Ta2CSi (Pmc21) / DFT-r2SCAN / ΔHf -0.19 eV atom⁻¹
Ga₂Al₃InN₆ (Cm), under biaxial strain of +1.5% in the (001) plane / DFT-PBEsol (remark: without LO-TO splitting) / maximum zone-center phonon frequency (no LO-TO splitting) 713 cm⁻¹
AlCo₃Ti₂ (P4/mmm) / MS-PBEl / volume 12.8 A^3/atom
CuCa₅ (P4/mmm) / DFT-HSE06 / DOS near EF (about ±0.4 eV) 0.829 states/eV per atom
Al₂Rh₃Fe (P4/mmm), uniaxial strain ∥ [100]: +3%, transverse dimensions constant / HISS / calculated energy gap 0.00 eV
V₆N (P-31m) / DFT-HSE06 (remark: without LO-TO splitting) / maximum zone-center phonon frequency (no LO-TO splitting) 691 cm⁻¹
CuHg2InSe4 (I-42m) / BLYP+D3(BJ) / calculated energy gap 0.00 eV
LaWN3 (Cmcm) / DFT-PBEsol / mean high-frequency relative permittivity 8.529 / n∞ (orientational average) 2.920
Al₂Ga₃YN₆ (P-4m2) / B3LYP / calculated energy gap 3.29 eV
Pb₅SrTe₆ (C2/m), keeping the SrCa₅Te₆ lattice / MACE-MPA-0 (machine-learned potential) / lowest zone-center optical phonon frequency (negative if imaginary) 35.75 cm⁻¹
Pt₃Ru (P4/mmm) / DFT-PBEsol / bulk modulus B 302 GPa
In₅PAs₃Sb (R3m) / DFT-PBEsol / volume 28.9 A^3/atom
GaPd₃Ca₂ (R-3m) / WC / volume 18.4 A^3/atom
SbScO₃ (R3m) / DFT-HSE06 / conduction-band effective mass 0.58 m_0
niobium-germanium (Nb₃Ge) (Pm-3m) / PET-MAD-S 1.6 (machine-learned potential) / ΔHf -0.25 eV atom⁻¹
tungsten trioxide (WO₃) (P-42₁m), under biaxial strain of -1.5% in the (001) plane / DFT-HSE06 / calculated Eg (direct) 2.163 eV [measured: unstrained WO3 (P21/c): smallest direct gap 3.5 eV (direct optical gap, photoelectrochemical)]